Simulation summary

When a neutral Fe-on-Co antisite in Fe3Co4Pt [I4/mmm] (32-atom cell) is calculated with vdW-DF2, the density of states within about 0.4 eV of the Fermi level is 0.935 states/eV per atom, the spin polarisation near the Fermi level is -46.96 %, the net spin moment of the cell is 60.57 μB and the largest spin moment on one atom is 2.739 μB.

We ran GGA-PBEsol on the (100) surface of ordered Mg$_{0.75}$Zn$_{0.25}$O [Imm2, No. 44] (5.2 Å thick) and found that its surface energy is 1.22 J/m2.

We ran HSE on FeCo$_{3}$Ga$_{2}$ [P$\bar{3}$m1, No. 164] and found that its density of states within about 0.4 eV of the Fermi level is 0.475 states/eV per atom, its spin polarisation near the Fermi level is -46.13 % and its largest spin moment on one atom is 3.262 μB.

When the $\mathrm{Vac_{Al}}$[0] defect in MoCo$_{2}$Al [P4/mmm, No. 123] (relative to the pure elements, supercell of 32 atoms) is calculated with r2SCAN+rVV10, the formation energy is 3.58 eV.

We ran HSE on the (100) surface of ZrMoSi [Pnma] (3.5 Å film) and found that its calculated band gap is 0.00 eV.

When cubic potassium tantalate is calculated with DD-r2SCANH, the calculated widest gap near the Fermi level is 4.015 eV and the calculated gap between filled and empty levels is 4.015 eV. In experiments on it, the band gap is 3.5 eV (perovskite).

When the (100) surface of Sr$_{2}$Pd$_{2}$Ga [C2/c, No. 15] (9.8 Å thick) is calculated with GGA-PBEsol, the work function is 2.74 eV.

We ran r²SCAN on the $\mathrm{Au_{Zn}}$ defect (site 2 of 3) in Ba$_{2}$Zn$_{4}$In$_{3}$Sn [P$\bar{4}$m2, No. 115] (site fraction 1/16) and found that its density of states within about 0.4 eV of the Fermi level is 0.397 states/eV per atom.

We ran HSE on Cd$_{3}$Hg$_{4}$Te$_{7}$ [Cm, No. 8] and found that its calculated widest gap near the Fermi level is 0.509 eV and its calculated gap between filled and empty levels is 0.509 eV.

When Ta$_{9}$VMo$_{6}$ [P4mm, No. 99] (middle pair) is calculated with r²SCAN, the shortest distance between the two V atoms is 4.533 Å.

When the $\mathrm{P_{Te}}$ defect (site 4 of 4) in ordered CdS$_{0.2}$Te$_{0.8}$ [Cm, No. 8] (site fraction 1/12) is calculated with HSE (remark: doubtful: it includes the strain energy of another functional's geometry), the substitution energy is 2.18 eV.

We ran SevenNet-l3i5 (machine-learned potential) on the (010) surface of ordered Sn$_{0.5}$Ge$_{0.5}$Te [Cm, No. 8] (4.3 Å thick) and found that its surface energy is 0.16 J/m2.

We ran r²SCAN on MgPbSnSe$_{3}$ [P3m1, No. 156] and found that its volume is 25.8 Å³/atom.

We ran HSE on the (101) surface of KRh2P2 [I4/mmm] (3.7 Å film) and found that its density of states within about 0.2 eV of the Fermi level is 0.590 states/eV per atom.

We ran vdW-DF3-opt1 on the (10-10) surface of AuNiBi2 [P-3m1] (3.8 Å film) and found that its density of states within about 0.2 eV of the Fermi level is 0.267 states/eV per atom.

We ran GGA-PBEsol on Cu$_{4}$Bi$_{4}$Hf$_{2}$O$_{8}$SeS$_{3}$ [Amm2, No. 38] and found that its volume is 14.4 Å³/atom.

We ran PET-OMAD-S (machine-learned potential) on the (110) surface of Pt$_{4}$Au [I4/m, No. 87] (13.3 Å thick) and found that its surface energy is 2.15 J/m2.

We ran r²SCAN on Sr$_{4}$Pd$_{4}$Au$_{4}$As$_{4}$BiSb$_{3}$ [I4mm, No. 107] and found that its density is 8.720 g/cm³, its mean distance to the nearest neighbour is 2.815 Å, its lattice constant a is 6.649 Å, its lattice constant c is 21.00 Å, its mean distance from Sb to its 5 nearest neighbours is 2.673 Å and its mean distance from Bi to its 5 nearest neighbours is 2.815 Å.

When a neutral B vacancy in CrGaB2O6 [R-3] (40-atom cell, from the pure elements) is calculated with r²SCAN, the formation energy is 8.67 eV.

When the $\mathrm{Mn_{Sn}}$ defect in chalcopyrite zinc tin arsenide [I$\bar{4}$2d, No. 122] (site fraction 1/10) is calculated with PBEsol+U (remark: doubtful: the moment doesn't fit the electron count, so bands are partly filled on this k-mesh), the net spin moment of the cell is 3.75 μB and the largest spin moment on one atom is 4.110 μB.

We ran r²SCAN on the $\mathrm{P_{Se}}$ defect in ZrGaSe [P4/nmm, No. 129] (site fraction 1/8) and found that its density of states within about 0.4 eV of the Fermi level is 0.389 states/eV per atom.

When the $\mathrm{Va_{N}}$[0] defect in TaVN [P3m1, No. 156] (27 atoms per supercell) is calculated with PBEsol+DMFT, the largest lasting moment of a d shell in the paramagnet is 0.267 μB and the largest instantaneous moment of a d shell is 1.840 μB.

We ran TM on the $\mathrm{Vac_{Ti}}$[0] defect in TiTa$_{5}$C$_{3}$ [R3, No. 146] (relative to the pure elements, supercell of 36 atoms) (remark: doubtful: it includes the strain energy of another functional's geometry) and found that its formation energy is 5.86 eV.

When the (10$\bar{1}$0) surface of MgAu$_{4}$Zn$_{2}$Al [R$\bar{3}$m, No. 166] (6.5 Å thick) is calculated with GGA-PBEsol, the density of states within about 0.2 eV of the Fermi level is 0.375 states/eV per atom.

We ran HSE on the (0001) surface of Sc$_{4}$Co$_{2}$Au [R$\bar{3}$m, No. 166] (21.3 Å thick) and found that its calculated band gap is 0.00 eV.

We ran r2SCAN+SOC on In$_{4}$HgSeTe$_{2}$ [P2/m, No. 10] and found that its density of states within about 0.4 eV of the Fermi level is 0.355 states/eV per atom.

When Co$_{6}$BSi$_{2}$ [P$\bar{6}$2m, No. 189] is calculated with PBEsol+SOC, the calculated band gap is 0.00 eV.

When calcium pyrotantalate (Ca$_{2}$Ta$_{2}$O$_{7}$) [Fd$\bar{3}$m, No. 227] is calculated with r²SCAN, the lattice constant a is 10.43 Å. When it is measured, a = 10.42 Å (pyrochlore).

When Mn$_{2}$NiAl$_{3}$ [P4/mmm, No. 123] is calculated with HSE, the calculated band gap is 0.00 eV.

We ran r2SCAN+D3(BJ)-ATM on a 2D sheet of ordered Sn$_{0.5}$Ge$_{0.5}$S$_{0.5}$Se$_{1.5}$ [P2$_{1}$/m, No. 11] (1 monolayer) and found that its ionization energy is 6.17 eV.

We ran r²SCAN on orthorhombic perovskite cadmium hafnate and found that its formation energy is -2.85 eV/atom.

When Mg2C [P-3m1] is calculated with GGA-PBEsol, the volume is 14.7 Å³/atom.